Within the study of adsorption in BEEF-vdW (on RPBE's structures), the (101) orthorhombic AlNdNi surface (#62) is found to have a BEEF-vdW error estimate for E_ads(N) of 0.35 eV.

Within the study of adsorption in BEEF-vdW (on RPBE's structures), the (101) orthorhombic CoScSn surface (#62) is found to have a BEEF-vdW error estimate for E_ads(N) of 0.25 eV.